1. amorphous Zr80Mg12Sr8 oxynitride with 17% N: r²SCAN+rVV10 (remark: a learned potential made the glass; this method failed its lab check; its conductivities tend to be low) harmonic (Allen-Feldman) thermal conductivity at 600 K 1.09 W/(m K)